Within r²SCAN+rVV10 shifted to the HSE06 gap, Sr5OS4 (I4) is found to have a direct absorption onset at α = 1 μm⁻¹ of 4.01 eV, a calculated absorption threshold measured from the band-gap energy of 0.37 eV, a direct absorption onset at α = 10 μm⁻¹ of 4.24 eV, an absorption coefficient at 589 nm from direct transitions of 0.00 per μm and a photovoltaic efficiency limit of a 0.5 μm film from direct optical transitions of 0.0 %.

Within r²SCAN shifted to the HSE06 gap, monoclinic H2I2O3Pb3 (C2/m, monoclinic) is found to have a direct absorption onset at α = 1 μm⁻¹ of 3.46 eV, a calculated absorption threshold measured from the band-gap energy of 0.30 eV, a direct absorption onset at α = 10 μm⁻¹ of 4.00 eV, an absorption coefficient at 589 nm from direct transitions of 0.00 per μm and a photovoltaic efficiency limit of a 0.5 μm film from direct optical transitions of 1.3 %.

Within r²SCAN shifted to the HSE06 gap, monoclinic CdMg5O6 (C2/m, monoclinic) is found to have a direct absorption onset at α = 1 μm⁻¹ of 5.18 eV, a calculated absorption threshold measured from the band-gap energy of 0.63 eV, a direct absorption onset at α = 10 μm⁻¹ of 5.61 eV, an absorption coefficient at 589 nm from direct transitions of 0.00 per μm and a photovoltaic efficiency limit of a 0.5 μm film from direct optical transitions of 0.0 %.

Within r²SCAN+rVV10 shifted to the HSE06 gap, C4H18B10N2 (C2/c) is found to have a direct absorption onset at α = 1 μm⁻¹ of 3.96 eV, a calculated absorption threshold measured from the band-gap energy of 0.05 eV, a direct absorption onset at α = 10 μm⁻¹ of 4.06 eV, an absorption coefficient at 589 nm from direct transitions of 0.00 per μm and a photovoltaic efficiency limit of a 0.5 μm film from direct optical transitions of 0.0 %.

Within r²SCAN shifted to the HSE06 gap, rhombohedral AlO6Y3 (R-3, rhombohedral) is found to have a direct absorption onset at α = 1 μm⁻¹ of 6.64 eV, a calculated absorption threshold measured from the band-gap energy of 0.27 eV, a direct absorption onset at α = 10 μm⁻¹ of 6.78 eV, an absorption coefficient at 589 nm from direct transitions of 0.00 per μm and a photovoltaic efficiency limit of a 0.5 μm film from direct optical transitions of 0.0 %.

monoclinic Ba2PaS6Tm (P21/c, monoclinic) was studied in r²SCAN+rVV10 shifted to the HSE06 gap (remark: 4f levels left out), where its direct absorption onset at α = 1 μm⁻¹ equals 3.28 eV, its calculated absorption threshold measured from the band-gap energy equals 0.16 eV, its direct absorption onset at α = 10 μm⁻¹ equals 3.40 eV, its absorption coefficient at 589 nm from direct transitions equals 0.00 per μm and its photovoltaic efficiency limit of a 0.5 μm film from direct optical transitions equals 2.4 %.

Within r²SCAN+rVV10 shifted to the HSE06 gap, orthorhombic H4SiTe (Amm2, orthorhombic) is found to have a direct absorption onset at α = 1 μm⁻¹ of 3.75 eV, a calculated absorption threshold measured from the band-gap energy of 0.49 eV, a direct absorption onset at α = 10 μm⁻¹ of 4.64 eV, an absorption coefficient at 589 nm from direct transitions of 0.00 per μm and a photovoltaic efficiency limit of a 0.5 μm film from direct optical transitions of 0.8 %.

Within r²SCAN shifted to the HSE06 gap, monoclinic Cs3NpO6Rb2 (C2/m, monoclinic) is found to have a direct absorption onset at α = 1 μm⁻¹ of 4.25 eV, a calculated absorption threshold measured from the band-gap energy of 1.00 eV, a direct absorption onset at α = 10 μm⁻¹ of 4.42 eV, an absorption coefficient at 589 nm from direct transitions of 0.00 per μm and a photovoltaic efficiency limit of a 0.5 μm film from direct optical transitions of 0.1 %.

monoclinic CaGeO8P2 (C2/m, monoclinic) was studied in r²SCAN shifted to the HSE06 gap, where its direct absorption onset at α = 1 μm⁻¹ equals 6.80 eV, its calculated absorption threshold measured from the band-gap energy equals 0.53 eV, its direct absorption onset at α = 10 μm⁻¹ equals 7.54 eV, its absorption coefficient at 589 nm from direct transitions equals 0.00 per μm and its photovoltaic efficiency limit of a 0.5 μm film from direct optical transitions equals 0.0 %.

Within r²SCAN+U shifted to the HSE06 gap, monoclinic CeCl6K2Rb (P21/c, monoclinic) is found to have a direct absorption onset at α = 1 μm⁻¹ of 6.38 eV, a calculated absorption threshold measured from the band-gap energy of 1.52 eV, a direct absorption onset at α = 10 μm⁻¹ of 7.98 eV, an absorption coefficient at 589 nm from direct transitions of 0.00 per μm and a photovoltaic efficiency limit of a 0.5 μm film from direct optical transitions of 0.0 %.

triclinic Cl3H3NSc (P-1, triclinic) was studied in r²SCAN+rVV10 shifted to the HSE06 gap, where its direct absorption onset at α = 1 μm⁻¹ equals 5.43 eV, its calculated absorption threshold measured from the band-gap energy equals 0.14 eV, its direct absorption onset at α = 10 μm⁻¹ equals 5.58 eV, its absorption coefficient at 589 nm from direct transitions equals 0.00 per μm and its photovoltaic efficiency limit of a 0.5 μm film from direct optical transitions equals 0.0 %.

Within r²SCAN shifted to the HSE06 gap, monoclinic KO5Rb3Sb2 (Cm, monoclinic) is found to have a direct absorption onset at α = 1 μm⁻¹ of 4.09 eV, a calculated absorption threshold measured from the band-gap energy of 0.02 eV, a direct absorption onset at α = 10 μm⁻¹ of 4.24 eV, an absorption coefficient at 589 nm from direct transitions of 0.00 per μm and a photovoltaic efficiency limit of a 0.5 μm film from direct optical transitions of 0.0 %.